Relaxed structures from a DFT study of N on O's site at the threading edge (a-type) dislocation in ZnO (P63mc)

They can include metastable forms and reference structures, such as a clean host or a free molecule. Learned potentials proposed many of the starting structures, and made any amorphous part.

The defect in the perfect supercell (NO335Zn336, charge +1, net moment 1.9 μB), relaxed in r2SCAN:
672
Lattice="17.7938 -19.6126 0 21.0291 19.6126 0 0 0 10.4225" pbc="T T T"
Zn 22.638 -14.943 0.006
Zn 21.026 -12.144 0.006
Zn 19.384 -14.954 0.057
O 16.182 -14.936 1.95
O 17.802 -17.754 1.963
O 19.429 -14.932 2.022
O 22.644 -14.945 1.983
O 11.326 -12.141 1.964
O 14.559 -12.139 1.967
O 17.798 -12.139 1.972
O 21.027 -12.14 1.982
O 24.259 -12.143 1.977
O 9.706 -9.339 1.965
O 12.941 -9.338 1.966
O 16.177 -9.339 1.969
O 19.412 -9.339 1.974
O 22.645 -9.341 1.972
O 25.879 -9.341 1.969
O 8.088 -6.538 1.965
O 11.323 -6.537 1.966
O 14.559 -6.537 1.966
O 17.795 -6.537 1.968
O 21.03 -6.537 1.968
O 24.264 -6.539 1.967
O 27.499 -6.538 1.965
O 30.735 -6.537 1.964
O 6.47 -3.736 1.968
O 9.705 -3.735 1.966
O 12.941 -3.735 1.966
O 16.177 -3.735 1.965
O 19.412 -3.735 1.965
O 22.648 -3.736 1.965
O 25.883 -3.736 1.964
O 29.118 -3.735 1.963
O 32.354 -3.734 1.964
O 1.619 -0.939 1.973
O 4.852 -0.934 1.972
O 8.087 -0.933 1.97
O 11.323 -0.933 1.967
O 14.559 -0.933 1.965
O 17.795 -0.933 1.964
O 21.03 -0.934 1.963
O 24.266 -0.934 1.963
O 27.502 -0.934 1.962
O 30.738 -0.933 1.963
O 33.975 -0.931 1.965
O 37.209 -0.935 1.966
O 3.237 1.869 1.977
O 6.469 1.868 1.977
O 9.704 1.869 1.97
O 12.94 1.869 1.966
O 16.176 1.869 1.964
O 19.412 1.868 1.963
O 22.649 1.868 1.962
O 25.885 1.868 1.962
O 29.122 1.868 1.962
O 32.359 1.869 1.964
O 35.595 1.869 1.959
O 8.084 4.669 1.973
O 11.32 4.67 1.967
O 14.557 4.67 1.964
O 17.794 4.67 1.963
O 21.03 4.669 1.962
O 24.267 4.669 1.962
O 27.503 4.669 1.962
O 30.741 4.669 1.962
O 33.977 4.672 1.961
O 9.702 7.471 1.969
O 12.939 7.472 1.965
O 16.175 7.472 1.964
O 19.411 7.471 1.963
O 22.647 7.471 1.963
O 25.883 7.47 1.963
O 29.119 7.471 1.963
O 11.322 10.273 1.966
O 14.558 10.274 1.964
O 17.793 10.273 1.964
O 21.029 10.273 1.964
O 24.265 10.272 1.964
O 27.5 10.272 1.964
O 16.177 13.076 1.964
O 19.411 13.075 1.965
O 22.647 13.074 1.966
O 25.882 13.073 1.966
O 17.796 15.879 1.965
O 21.03 15.875 1.968
O 24.265 15.874 1.969
Zn 14.562 -15.878 2.584
Zn 17.797 -15.881 2.59
Zn 21.041 -15.884 2.629
Zn 12.939 -13.074 2.594
Zn 16.178 -13.066 2.594
Zn 19.413 -13.06 2.627
Zn 22.646 -13.075 2.611
Zn 11.322 -10.272 2.593
Zn 14.558 -10.267 2.596
Zn 17.794 -10.267 2.602
Zn 21.03 -10.269 2.606
Zn 24.264 -10.273 2.6
Zn 27.499 -10.273 2.595
Zn 9.706 -7.471 2.592
Zn 12.941 -7.468 2.594
Zn 16.177 -7.467 2.595
Zn 19.413 -7.467 2.598
Zn 22.648 -7.47 2.597
Zn 25.882 -7.471 2.594
Zn 29.117 -7.471 2.592
Zn 4.855 -4.673 2.595
Zn 8.089 -4.67 2.594
Zn 11.324 -4.668 2.593
Zn 14.559 -4.667 2.593
Zn 17.795 -4.667 2.593
Zn 21.03 -4.667 2.593
Zn 24.265 -4.669 2.592
Zn 27.5 -4.67 2.591
Zn 30.735 -4.669 2.591
Zn 3.24 -1.874 2.601
Zn 6.473 -1.87 2.597
Zn 9.707 -1.867 2.595
Zn 12.942 -1.866 2.593
Zn 16.177 -1.866 2.592
Zn 19.413 -1.866 2.591
Zn 22.648 -1.867 2.591
Zn 25.884 -1.868 2.59
Zn 29.119 -1.868 2.59
Zn 32.354 -1.867 2.591
Zn 35.588 -1.869 2.595
Zn 1.626 0.926 2.602
Zn 4.856 0.931 2.605
Zn 8.09 0.933 2.599
Zn 11.324 0.935 2.595
Zn 14.559 0.935 2.592
Zn 17.794 0.935 2.59
Zn 21.03 0.935 2.59
Zn 24.266 0.934 2.589
Zn 27.502 0.934 2.589
Zn 30.738 0.934 2.59
Zn 33.974 0.935 2.593
Zn 37.206 0.931 2.59
Zn 6.473 3.735 2.607
Zn 9.705 3.736 2.598
Zn 12.94 3.737 2.593
Zn 16.176 3.737 2.591
Zn 19.412 3.736 2.59
Zn 22.648 3.735 2.589
Zn 25.884 3.735 2.589
Zn 29.12 3.735 2.589
Zn 32.356 3.736 2.591
Zn 8.088 6.538 2.6
Zn 11.322 6.538 2.594
Zn 14.557 6.538 2.591
Zn 17.793 6.537 2.59
Zn 21.029 6.537 2.59
Zn 24.265 6.536 2.589
Zn 27.5 6.536 2.59
Zn 30.734 6.537 2.591
Zn 12.94 9.34 2.592
Zn 16.175 9.339 2.591
Zn 19.41 9.338 2.591
Zn 22.646 9.337 2.591
Zn 25.882 9.337 2.591
Zn 29.117 9.338 2.591
Zn 14.558 12.141 2.591
Zn 17.792 12.139 2.591
Zn 21.028 12.138 2.592
Zn 24.265 12.138 2.593
Zn 27.5 12.139 2.592
Zn 16.176 14.943 2.592
Zn 19.41 14.94 2.594
Zn 22.647 14.938 2.595
Zn 21.029 17.739 2.599
O 14.557 -15.879 4.559
O 17.788 -15.881 4.564
O 21.022 -15.879 4.605
O 12.942 -13.075 4.572
O 16.177 -13.069 4.568
O 19.407 -13.079 4.603
O 22.641 -13.078 4.589
O 11.325 -10.273 4.571
O 14.559 -10.27 4.574
O 17.793 -10.274 4.58
O 21.027 -10.278 4.584
O 24.261 -10.275 4.579
O 27.497 -10.274 4.574
O 9.707 -7.471 4.571
O 12.942 -7.469 4.572
O 16.177 -7.47 4.574
O 19.411 -7.472 4.576
O 22.645 -7.474 4.575
O 25.881 -7.473 4.573
O 29.116 -7.472 4.57
O 4.854 -4.671 4.574
O 8.089 -4.67 4.572
O 11.324 -4.668 4.571
O 14.559 -4.668 4.571
O 17.794 -4.668 4.572
O 21.029 -4.67 4.572
O 24.264 -4.671 4.571
O 27.5 -4.67 4.57
O 30.736 -4.669 4.569
O 3.237 -1.87 4.578
O 6.47 -1.868 4.576
O 9.705 -1.867 4.573
O 12.941 -1.866 4.571
O 16.177 -1.866 4.57
O 19.412 -1.867 4.57
O 22.648 -1.868 4.569
O 25.883 -1.868 4.569
O 29.119 -1.868 4.569
O 32.355 -1.867 4.57
O 35.59 -1.868 4.573
O 1.621 0.93 4.577
O 4.85 0.933 4.583
O 8.086 0.935 4.578
O 11.322 0.935 4.573
O 14.558 0.936 4.57
O 17.794 0.935 4.569
O 21.03 0.935 4.568
O 24.266 0.934 4.568
O 27.502 0.934 4.568
O 30.739 0.934 4.569
O 33.975 0.936 4.571
O 37.204 0.931 4.566
O 6.463 3.737 4.586
O 9.701 3.737 4.576
O 12.938 3.737 4.572
O 16.175 3.737 4.569
O 19.411 3.737 4.568
O 22.648 3.736 4.568
O 25.884 3.736 4.568
O 29.12 3.736 4.568
O 32.356 3.736 4.569
O 8.084 6.537 4.579
O 11.32 6.538 4.573
O 14.557 6.538 4.57
O 17.793 6.538 4.569
O 21.029 6.538 4.568
O 24.265 6.537 4.568
O 27.501 6.537 4.568
O 30.736 6.537 4.569
O 12.939 9.339 4.571
O 16.175 9.34 4.569
O 19.411 9.339 4.569
O 22.647 9.339 4.569
O 25.883 9.339 4.569
O 29.119 9.339 4.569
O 14.558 12.142 4.57
O 17.793 12.141 4.57
O 21.029 12.141 4.571
O 24.265 12.14 4.571
O 27.501 12.14 4.571
O 16.177 14.944 4.57
O 19.411 14.942 4.572
O 22.647 14.942 4.573
O 21.029 17.744 4.577
Zn 17.793 -17.749 5.188
Zn 19.397 -14.95 5.214
Zn 16.171 -14.94 5.18
Zn 22.644 -14.943 5.222
Zn 11.321 -12.14 5.197
Zn 14.556 -12.136 5.197
Zn 17.79 -12.136 5.215
Zn 21.028 -12.141 5.22
Zn 24.263 -12.141 5.208
Zn 9.705 -9.338 5.197
Zn 12.939 -9.335 5.199
Zn 16.176 -9.334 5.202
Zn 19.412 -9.336 5.206
Zn 22.646 -9.339 5.207
Zn 25.881 -9.339 5.202
Zn 8.089 -6.538 5.198
Zn 11.323 -6.535 5.198
Zn 14.559 -6.534 5.199
Zn 17.795 -6.534 5.201
Zn 21.03 -6.535 5.201
Zn 24.264 -6.537 5.2
Zn 27.499 -6.538 5.198
Zn 30.734 -6.537 5.197
Zn 6.472 -3.737 5.201
Zn 9.707 -3.735 5.199
Zn 12.942 -3.733 5.198
Zn 16.177 -3.733 5.198
Zn 19.413 -3.733 5.198
Zn 22.648 -3.734 5.197
Zn 25.882 -3.736 5.197
Zn 29.117 -3.736 5.196
Zn 32.352 -3.736 5.197
Zn 1.619 -0.94 5.203
Zn 4.855 -0.937 5.206
Zn 8.09 -0.934 5.203
Zn 11.324 -0.932 5.199
Zn 14.559 -0.932 5.198
Zn 17.795 -0.932 5.197
Zn 21.03 -0.933 5.196
Zn 24.266 -0.934 5.195
Zn 27.5 -0.934 5.195
Zn 30.735 -0.934 5.196
Zn 33.97 -0.934 5.198
Zn 37.205 -0.935 5.201
Zn 3.236 1.862 5.22
Zn 6.471 1.867 5.208
Zn 9.706 1.869 5.203
Zn 12.941 1.869 5.199
Zn 16.177 1.869 5.197
Zn 19.412 1.869 5.196
Zn 22.648 1.868 5.195
Zn 25.883 1.867 5.195
Zn 29.118 1.867 5.195
Zn 32.353 1.867 5.196
Zn 35.59 1.869 5.2
Zn 8.086 4.67 5.207
Zn 11.322 4.67 5.201
Zn 14.557 4.67 5.197
Zn 17.793 4.67 5.196
Zn 21.029 4.669 5.195
Zn 24.265 4.669 5.195
Zn 27.5 4.668 5.195
Zn 30.735 4.669 5.196
Zn 33.97 4.67 5.197
Zn 9.704 7.472 5.202
Zn 12.939 7.472 5.198
Zn 16.175 7.471 5.196
Zn 19.411 7.47 5.196
Zn 22.647 7.47 5.195
Zn 25.882 7.47 5.195
Zn 29.117 7.471 5.196
Zn 11.322 10.274 5.198
Zn 14.557 10.273 5.197
Zn 17.793 10.272 5.196
Zn 21.028 10.271 5.196
Zn 24.264 10.271 5.197
Zn 27.5 10.272 5.197
Zn 16.175 13.074 5.197
Zn 19.41 13.072 5.198
Zn 22.647 13.071 5.199
Zn 25.883 13.072 5.199
Zn 17.793 15.875 5.199
Zn 21.029 15.872 5.2
Zn 24.266 15.872 5.202
O 16.161 -14.933 7.149
O 17.793 -17.752 7.16
O 19.371 -14.963 7.2
O 22.626 -14.948 7.202
O 21.016 -12.153 7.2
O 11.322 -12.139 7.176
O 14.555 -12.136 7.176
O 17.794 -12.143 7.194
O 24.256 -12.145 7.187
O 9.705 -9.338 7.176
O 12.939 -9.337 7.178
O 16.177 -9.338 7.181
O 19.411 -9.34 7.185
O 22.641 -9.345 7.186
O 25.878 -9.342 7.181
O 8.088 -6.537 7.177
O 11.322 -6.536 7.177
O 14.559 -6.536 7.178
O 17.795 -6.537 7.179
O 21.029 -6.538 7.18
O 24.262 -6.54 7.179
O 27.498 -6.539 7.176
O 30.735 -6.537 7.175
O 6.47 -3.735 7.179
O 9.705 -3.734 7.178
O 12.941 -3.734 7.177
O 16.177 -3.735 7.177
O 19.413 -3.735 7.177
O 22.648 -3.736 7.176
O 25.882 -3.737 7.175
O 29.118 -3.736 7.175
O 32.354 -3.734 7.176
O 1.618 -0.938 7.182
O 4.851 -0.933 7.185
O 8.087 -0.933 7.181
O 11.322 -0.932 7.178
O 14.559 -0.933 7.176
O 17.795 -0.933 7.175
O 21.03 -0.934 7.175
O 24.266 -0.934 7.174
O 27.501 -0.934 7.174
O 30.738 -0.933 7.175
O 33.974 -0.932 7.177
O 37.207 -0.933 7.181
O 3.23 1.869 7.199
O 6.466 1.869 7.187
O 9.703 1.869 7.181
O 12.939 1.869 7.177
O 16.176 1.869 7.175
O 19.412 1.868 7.174
O 22.648 1.868 7.173
O 25.884 1.867 7.173
O 29.121 1.867 7.174
O 32.357 1.868 7.176
O 35.595 1.872 7.182
O 8.078 4.668 7.187
O 11.318 4.67 7.179
O 14.556 4.67 7.176
O 17.793 4.67 7.174
O 21.03 4.669 7.174
O 24.266 4.669 7.173
O 27.502 4.669 7.174
O 30.737 4.67 7.175
O 33.971 4.671 7.177
O 9.7 7.47 7.181
O 12.938 7.471 7.177
O 16.175 7.471 7.175
O 19.411 7.471 7.174
O 22.647 7.471 7.174
O 25.883 7.471 7.174
O 29.118 7.471 7.175
O 11.321 10.273 7.177
O 14.557 10.273 7.176
O 17.793 10.273 7.175
O 21.029 10.272 7.175
O 24.264 10.272 7.175
O 27.5 10.272 7.175
O 16.176 13.076 7.176
O 19.411 13.074 7.176
O 22.646 13.073 7.177
O 25.882 13.074 7.177
O 17.795 15.878 7.178
O 21.029 15.874 7.179
O 24.264 15.875 7.181
Zn 14.557 -15.871 7.8
Zn 17.742 -15.894 7.838
Zn 21.007 -15.875 7.826
Zn 12.937 -13.071 7.801
Zn 16.168 -13.072 7.797
Zn 19.403 -13.091 7.824
Zn 22.644 -13.076 7.821
Zn 11.321 -10.271 7.803
Zn 14.556 -10.266 7.804
Zn 17.793 -10.269 7.81
Zn 21.026 -10.277 7.814
Zn 24.263 -10.274 7.811
Zn 27.498 -10.273 7.806
Zn 9.705 -7.47 7.803
Zn 12.94 -7.467 7.804
Zn 16.177 -7.467 7.806
Zn 19.412 -7.469 7.808
Zn 22.646 -7.473 7.807
Zn 25.882 -7.472 7.805
Zn 29.117 -7.472 7.803
Zn 4.855 -4.673 7.805
Zn 8.089 -4.67 7.805
Zn 11.324 -4.667 7.804
Zn 14.559 -4.666 7.804
Zn 17.795 -4.667 7.804
Zn 21.03 -4.668 7.804
Zn 24.265 -4.671 7.803
Zn 27.5 -4.67 7.802
Zn 30.735 -4.67 7.802
Zn 3.237 -1.873 7.808
Zn 6.472 -1.869 7.808
Zn 9.707 -1.867 7.806
Zn 12.942 -1.866 7.804
Zn 16.177 -1.865 7.803
Zn 19.413 -1.866 7.802
Zn 22.648 -1.867 7.802
Zn 25.883 -1.869 7.801
Zn 29.118 -1.868 7.801
Zn 32.353 -1.868 7.802
Zn 35.587 -1.87 7.804
Zn 1.612 0.928 7.804
Zn 4.853 0.932 7.814
Zn 8.088 0.934 7.809
Zn 11.323 0.936 7.805
Zn 14.559 0.936 7.803
Zn 17.794 0.935 7.802
Zn 21.03 0.935 7.801
Zn 24.266 0.934 7.8
Zn 27.501 0.933 7.801
Zn 30.736 0.933 7.801
Zn 33.972 0.934 7.802
Zn 37.21 0.93 7.806
Zn 6.463 3.735 7.816
Zn 9.702 3.737 7.808
Zn 12.939 3.737 7.804
Zn 16.175 3.737 7.802
Zn 19.411 3.736 7.801
Zn 22.647 3.735 7.8
Zn 25.883 3.735 7.8
Zn 29.117 3.734 7.801
Zn 32.351 3.735 7.801
Zn 8.086 6.538 7.811
Zn 11.322 6.538 7.806
Zn 14.557 6.538 7.803
Zn 17.793 6.537 7.802
Zn 21.029 6.536 7.801
Zn 24.264 6.536 7.801
Zn 27.499 6.536 7.801
Zn 30.733 6.537 7.802
Zn 12.94 9.339 7.803
Zn 16.175 9.338 7.802
Zn 19.41 9.337 7.802
Zn 22.646 9.337 7.802
Zn 25.882 9.337 7.802
Zn 29.116 9.339 7.802
Zn 14.557 12.14 7.802
Zn 17.792 12.139 7.803
Zn 21.028 12.138 7.803
Zn 24.265 12.138 7.803
Zn 27.5 12.139 7.803
Zn 16.175 14.942 7.803
Zn 19.41 14.938 7.804
Zn 22.647 14.938 7.806
Zn 21.029 17.738 7.806
O 14.588 -15.858 9.787
N 17.797 -15.881 9.79
O 21 -15.87 9.81
O 12.943 -13.073 9.781
O 19.406 -13.097 9.808
O 22.638 -13.079 9.8
O 16.166 -13.047 9.781
O 11.325 -10.273 9.782
O 14.558 -10.264 9.783
O 17.796 -10.271 9.79
O 21.023 -10.283 9.794
O 24.26 -10.277 9.79
O 27.496 -10.274 9.785
O 9.707 -7.471 9.782
O 12.942 -7.467 9.783
O 16.178 -7.469 9.785
O 19.412 -7.471 9.787
O 22.644 -7.476 9.786
O 25.88 -7.473 9.784
O 29.117 -7.471 9.782
O 4.856 -4.672 9.784
O 8.089 -4.67 9.784
O 11.324 -4.667 9.783
O 14.56 -4.667 9.783
O 17.795 -4.668 9.783
O 21.03 -4.67 9.783
O 24.264 -4.672 9.782
O 27.5 -4.67 9.781
O 30.737 -4.668 9.781
O 3.241 -1.874 9.787
O 6.471 -1.867 9.787
O 9.706 -1.866 9.784
O 12.941 -1.866 9.782
O 16.177 -1.866 9.781
O 19.412 -1.867 9.781
O 22.648 -1.868 9.78
O 25.884 -1.868 9.78
O 29.121 -1.867 9.78
O 32.36 -1.863 9.782
O 35.596 -1.86 9.784
O 1.632 0.908 9.788
O 4.851 0.936 9.794
O 8.085 0.935 9.788
O 11.321 0.936 9.784
O 14.558 0.936 9.782
O 17.794 0.936 9.78
O 21.03 0.935 9.78
O 24.267 0.934 9.779
O 27.504 0.934 9.779
O 30.744 0.936 9.78
O 33.989 0.944 9.782
O 37.235 0.942 9.79
O 6.455 3.736 9.795
O 9.698 3.737 9.787
O 12.937 3.737 9.783
O 16.174 3.737 9.781
O 19.411 3.737 9.78
O 22.648 3.736 9.779
O 25.886 3.736 9.779
O 29.125 3.735 9.78
O 32.367 3.737 9.781
O 8.081 6.536 9.79
O 11.319 6.538 9.784
O 14.556 6.538 9.781
O 17.793 6.538 9.78
O 21.029 6.538 9.78
O 24.265 6.537 9.779
O 27.502 6.536 9.78
O 30.738 6.536 9.781
O 12.939 9.34 9.782
O 16.175 9.34 9.781
O 19.411 9.34 9.78
O 22.647 9.339 9.78
O 25.883 9.338 9.78
O 29.119 9.338 9.781
O 14.559 12.143 9.781
O 17.793 12.142 9.781
O 21.029 12.142 9.782
O 24.265 12.14 9.782
O 27.501 12.14 9.782
O 16.179 14.947 9.782
O 19.411 14.944 9.783
O 22.648 14.942 9.785
O 21.031 17.741 9.785
Zn 17.839 -17.737 10.401
Zn 16.2 -14.901 10.393
Zn 11.32 -12.139 10.409
Zn 14.544 -12.122 10.414
Zn 17.797 -12.131 10.417
Zn 24.262 -12.142 10.421
Zn 9.705 -9.338 10.409
Zn 12.937 -9.331 10.411
Zn 16.177 -9.332 10.414
Zn 19.413 -9.333 10.419
Zn 22.644 -9.341 10.416
Zn 25.88 -9.34 10.413
Zn 8.089 -6.538 10.41
Zn 11.322 -6.534 10.41
Zn 14.559 -6.533 10.411
Zn 17.796 -6.533 10.412
Zn 21.031 -6.535 10.413
Zn 24.263 -6.539 10.411
Zn 27.498 -6.538 10.409
Zn 30.734 -6.536 10.408
Zn 6.473 -3.737 10.412
Zn 9.707 -3.734 10.411
Zn 12.942 -3.733 10.41
Zn 16.177 -3.732 10.409
Zn 19.413 -3.733 10.409
Zn 22.648 -3.734 10.409
Zn 25.882 -3.736 10.408
Zn 29.117 -3.736 10.407
Zn 32.352 -3.733 10.408
Zn 1.624 -0.957 10.42
Zn 4.856 -0.936 10.417
Zn 8.09 -0.933 10.414
Zn 11.325 -0.932 10.411
Zn 14.559 -0.931 10.409
Zn 17.795 -0.931 10.408
Zn 21.031 -0.932 10.407
Zn 24.266 -0.934 10.407
Zn 27.501 -0.934 10.407
Zn 30.737 -0.933 10.407
Zn 33.973 -0.928 10.409
Zn 37.212 -0.934 10.413
Zn 3.24 1.865 10.421
Zn 6.473 1.867 10.421
Zn 9.706 1.869 10.414
Zn 12.941 1.87 10.41
Zn 16.177 1.869 10.408
Zn 19.412 1.869 10.407
Zn 22.648 1.868 10.406
Zn 25.885 1.867 10.406
Zn 29.121 1.866 10.407
Zn 32.36 1.867 10.408
Zn 35.606 1.875 10.404
Zn 8.082 4.669 10.417
Zn 11.32 4.67 10.411
Zn 14.557 4.67 10.408
Zn 17.793 4.67 10.407
Zn 21.03 4.669 10.406
Zn 24.266 4.668 10.406
Zn 27.503 4.668 10.406
Zn 30.74 4.668 10.407
Zn 33.976 4.675 10.408
Zn 9.703 7.471 10.413
Zn 12.939 7.472 10.409
Zn 16.174 7.471 10.408
Zn 19.411 7.471 10.407
Zn 22.647 7.47 10.407
Zn 25.883 7.469 10.407
Zn 29.117 7.47 10.407
Zn 11.322 10.274 10.41
Zn 14.557 10.274 10.408
Zn 17.792 10.273 10.408
Zn 21.028 10.271 10.408
Zn 24.265 10.271 10.408
Zn 27.5 10.271 10.408
Zn 16.175 13.077 10.408
Zn 19.41 13.073 10.409
Zn 22.647 13.071 10.41
Zn 25.884 13.071 10.41
Zn 17.794 15.88 10.41
Zn 21.029 15.87 10.413
Zn 24.268 15.868 10.413
